formula  system  theory  remark  result
non-crystalline In-Ga oxide of metal composition In:Ga = 2:1  In atom (neighbours O at 2.14, 2.15, 2.17, 2.19 and 2.21 Å; nearest metal Ga at 3.31 Å; 4.74 Å from the defect) at an O vacancy (charge +1; the missing O was bonded to 3 In; nearest metals In at 1.9 Å, In at 2.1 Å, In at 2.3 Å, In at 3.4 Å and In at 3.4 Å)  LAK on r2SCAN geometries  a learned potential made the glass; this form is never the stable one in HSE06  s contribution to the local spin moment in the PAW sphere 0.005 electrons; l = 1 projected spin population in the atom's PAW augmentation sphere 0.004 electrons; local d spin magnetization in the PAW sphere 0.001 electrons
a-InGaZnO (In:Ga:Zn = 1:4:1)  O atom (neighbours Ga at 1.87 Å (which has 4 O), Zn at 1.92 Å (3 O), Ga at 2.08 Å (5 O), Zn at 2.36 Å (4 O); 3.15 Å from the defect) at an O vacancy holding one H (charge 0; as H on metal; the missing O was bonded to 2 Ga and 1 Zn; nearest metals Ga at 1.7 Å, Ga at 2.0 Å, Zn at 2.2 Å, Ga at 3.3 Å and Ga at 3.3 Å)  LAK on r2SCAN geometries  a learned potential made the glass; it may ionize in a larger cell; this form is never the stable one in HSE06  s contribution to the local spin moment in the PAW sphere 0.008 electrons; l = 1 projected spin population in the atom's PAW augmentation sphere 0.046 electrons
non-crystalline In-Zn oxide of metal composition In:Zn = 1:2  In atom (neighbours O at 2.09, 2.09, 2.10 and 2.19 Å; nearest metal Zn at 2.99 Å; 2.03 Å from the defect) with the most spin in its sphere at an O vacancy (charge +1; the missing O was bonded to 2 In and 2 Zn; nearest metals In at 2.0 Å, Zn at 2.1 Å, In at 2.2 Å, Zn at 2.9 Å and Zn at 3.5 Å)  LAK on r2SCAN geometries  a learned potential made the glass; it may ionize in a larger cell; this form is never the stable one in HSE06  s contribution to the local spin moment in the PAW sphere 0.041 electrons; l = 1 projected spin population in the atom's PAW augmentation sphere 0.043 electrons; local d spin magnetization in the PAW sphere 0.010 electrons
a-InGaZnO (In:Ga:Zn = 3:2:1)  O atom (neighbours In at 2.10 Å (which has 5 O), In at 2.12 Å (5 O), In at 2.24 Å (6 O), In at 2.49 Å (5 O); 2.94 Å from the defect) at an O vacancy (charge +1; the missing O was bonded to 3 In; nearest metals In at 2.1 Å, In at 2.4 Å, In at 3.2 Å, In at 3.3 Å and Ga at 3.5 Å)  HSE06 on r2SCAN geometries  a learned potential made the glass; it may ionize in a larger cell; this form is never the stable one in HSE06  s contribution to the local spin moment in the PAW sphere 0.011 electrons; l = 1 projected spin population in the atom's PAW augmentation sphere 0.019 electrons
Ga2O3 in the amorphous state  Ga atom (neighbours O at 1.83, 1.91, 1.97, 1.98 and 1.98 Å; nearest metal Ga at 2.72 Å; 4.62 Å from the defect) at an O vacancy (charge +1; the missing O was bonded to 3 Ga; nearest metals Ga at 1.7 Å, Ga at 2.1 Å, Ga at 2.4 Å, Ga at 2.6 Å and Ga at 3.3 Å)  LAK on r2SCAN geometries  a learned potential made the glass; this form is never the stable one in HSE06  s contribution to the local spin moment in the PAW sphere 0.002 electrons; l = 1 projected spin population in the atom's PAW augmentation sphere 0.002 electrons; local d spin magnetization in the PAW sphere 0.001 electrons
a-InGaZnO (In:Ga:Zn = 1:3:6)  O atom (neighbours Zn at 1.98 Å (which has 4 O), Zn at 1.99 Å (4 O), Zn at 2.03 Å (5 O), In at 2.08 Å (4 O); 1.53 Å from the defect) at an O vacancy (charge +1; the missing O was bonded to 1 In, 1 Ga and 2 Zn; nearest metals Ga at 1.8 Å, In at 2.0 Å, Zn at 2.1 Å, Zn at 2.1 Å and Zn at 3.5 Å)  HSE06 on r2SCAN geometries  a learned potential made the glass; this form is never the stable one in HSE06  s contribution to the local spin moment in the PAW sphere 0.009 electrons; l = 1 projected spin population in the atom's PAW augmentation sphere 0.050 electrons
non-crystalline Ga-Zn oxide of metal composition Ga:Zn = 2:1  Ga atom (neighbours O at 1.84, 1.85, 1.88 and 1.90 Å; nearest metal Ga at 3.19 Å; 4.5 Å from the defect) at an O vacancy (charge +1; the missing O was bonded to 2 Ga and 1 Zn; nearest metals Ga at 1.5 Å, Zn at 2.3 Å, Ga at 2.4 Å, Ga at 3.0 Å and Ga at 3.1 Å)  HSE06 on r2SCAN geometries  a learned potential made the glass; this form is never the stable one in HSE06  s contribution to the local spin moment in the PAW sphere 0.003 electrons; l = 1 projected spin population in the atom's PAW augmentation sphere 0.004 electrons; local d spin magnetization in the PAW sphere 0.001 electrons
a-InGaZnO (In:Ga:Zn = 1:1:2)  In atom (neighbours O at 2.02, 2.05, 2.12 and 2.15 Å; nearest metal Zn at 3.14 Å; 3.97 Å from the defect) at an O vacancy holding one H (charge 0; as H on metal; the missing O was bonded to 2 Ga and 1 Zn; nearest metals Ga at 1.9 Å, Zn at 2.5 Å, Ga at 2.7 Å, Zn at 3.1 Å and Zn at 3.2 Å)  HSE06 on r2SCAN geometries  a learned potential made the glass; this form is never the stable one in HSE06  s contribution to the local spin moment in the PAW sphere 0.002 electrons; l = 1 projected spin population in the atom's PAW augmentation sphere 0.001 electrons; local d spin magnetization in the PAW sphere 0.000 electrons
amorphous In-Ga-Zn oxide (In:Ga:Zn = 2:3:1)  Ga atom (neighbours O at 1.82, 1.84 and 1.85 Å; nearest metal In at 2.96 Å; 2.19 Å from the defect) at an O vacancy holding one H (charge 0; as H on metal; the missing O was bonded to 2 In and 2 Ga; nearest metals In at 1.7 Å, Zn at 1.8 Å, Ga at 2.2 Å, Ga at 3.2 Å and Ga at 3.6 Å)  HSE06 on r2SCAN geometries  a learned potential made the glass; it may ionize in a larger cell; this form is never the stable one in HSE06  s contribution to the local spin moment in the PAW sphere 0.034 electrons; l = 1 projected spin population in the atom's PAW augmentation sphere 0.056 electrons; local d spin magnetization in the PAW sphere 0.021 electrons
amorphous In-Ga-Zn oxide (In:Ga:Zn = 2:1:2)  Ga atom (neighbours O at 1.84, 1.85 and 1.89 Å; nearest metal Zn at 3.09 Å; 1.8 Å from the defect) with the most spin in its sphere at an O vacancy (charge +1; the missing O was bonded to 2 In, 1 Ga and 1 Zn; nearest metals Ga at 1.8 Å, Zn at 1.9 Å, In at 2.7 Å, In at 2.7 Å and Zn at 3.3 Å)  HSE06 on r2SCAN geometries  a learned potential made the glass; this form is never the stable one in HSE06  s contribution to the local spin moment in the PAW sphere 0.052 electrons; l = 1 projected spin population in the atom's PAW augmentation sphere 0.069 electrons; local d spin magnetization in the PAW sphere 0.014 electrons
amorphous InGaZnO4 of low density (5.24 g/cm³)  In atom (neighbours O at 2.02, 2.11, 2.14, 2.24 and 2.26 Å; nearest metal Zn at 3.11 Å; 3.12 Å from the defect) at an O vacancy holding two H (charge +1; as two H on metals; the missing O was bonded to 2 Ga and 2 Zn; nearest metals Ga at 1.8 Å, Zn at 2.1 Å, Ga at 2.7 Å, Zn at 3.0 Å and Zn at 3.6 Å)  LAK on r2SCAN geometries  a learned potential made the glass; the structure isn't a minimum in HSE06; this form is never the stable one in HSE06  s contribution to the local spin moment in the PAW sphere -0.002 electrons; l = 1 projected spin population in the atom's PAW augmentation sphere -0.002 electrons; local d spin magnetization in the PAW sphere 0.000 electrons
a-InGaZnO (In:Ga:Zn = 2:1:3)  In atom (neighbours O at 2.08, 2.12, 2.18, 2.21, 2.27 and 2.29 Å; nearest metal Zn at 3.11 Å; 3.53 Å from the defect) at an O vacancy (charge +1; the missing O was bonded to 2 In and 2 Zn; nearest metals Zn at 2.0 Å, In at 2.1 Å, In at 2.4 Å, Zn at 2.8 Å and In at 3.4 Å)  r2SCAN  a learned potential made the glass; it may ionize in a larger cell; this form is never the stable one in HSE06  s contribution to the local spin moment in the PAW sphere 0.004 electrons; l = 1 projected spin population in the atom's PAW augmentation sphere 0.000 electrons; local d spin magnetization in the PAW sphere 0.000 electrons